DFT results

| crystal | symmetry | case | observed | functional | elastic Debye temperature θD [K] |
|---|---|---|---|---|---|
| ZnSiO3 | Ibam | started as Ibam | - | PBE | 419.5 |
| Y2GaN3 | I4/mmm, No. 139 | - | - | PBEsol | 584.2 |
| Ni | I4/mmm, No. 139 | - | Ni (phase not stated): Debye temperature = 450 K (low-temperature limit, approximate) | LDA | 505.2 |
| Y3Sc4N7 | R-3m, No. 166 | R-3m ordering, 43% unlike pairs | - | PET-MAD-S 1.6 (machine-learned potential) | 731.5 |
| ordered CsTa0.5Nb0.5O3 | Pmm2, No. 25 | - | - | PBEsol | 295.6 |
| rocksalt InN | Fm-3m, No. 225 | same cell size and shape as HfN | unstrained InN (wurtzite, P63mc): Debye temperature = 660 K (calorimetric, calorimetry) | PBE | 557.0 |
| GaAl5P3As3 | Cm, No. 8 | - | - | PET-OMat-S (machine-learned potential) | 427.3 |
| ordered Sn0.5Ge0.5O2 | Cmmm, No. 65 | - | - | PBE | 585.6 |
| ordered Ga0.5Al0.5P0.5Sb0.5 | Pmm2, No. 25 | - | - | MACE-MPA-0 (machine-learned potential) | 321.6 |
| In2AlAs3 | I-4m2, No. 119 | - | - | LDA | 280.4 |
| Al6N5P | Cm, No. 8 | - | - | MACE-MPA-0 (machine-learned potential) | 763.0 |
| L12 FePd3 | Pm-3m, No. 221 | - | - | PBEsol | 366.8 |
| B1 ZnO | - | - | ZnO (P63mc): Debye temperature = 415 K | r²SCAN | 499.6 |
| Lu2ScAlO6 | P-6m2 | - | - | PBEsol | 485.5 |
| B3P2As | Cmc2_1, No. 36 | - | - | SevenNet-l3i5 (machine-learned potential) | 672.3 |
| Al3PAs2 | Imm2 | - | - | GFN1-xTB (tight binding) | 367.0 |
| C49 ZrSi2 | - | - | Debye temperature = 678 K | PBE | 566.7 |
| Ga5Sc3N8 | P3m1 | - | - | PBE | 526.4 |
| VNiSi | F-43m, No. 216 | - | - | r²SCAN | 473.3 |
| beta-Ge3N4 | P6_3/m, No. 176 | - | - | PBE | 560.0 |
| Cd3Mg3S5Se | Pmm2, No. 25 | - | - | PBEsol | 373.1 |
| fcc Co | - | - | Debye temperature = 410 K (cubic) | PBEsol | 523.7 |
| ScYN2 | P3m1, No. 156 | - | - | PBEsol | 457.6 |
| K2TiAs2 | Ibam, No. 72 | - | - | PBE | 185.7 |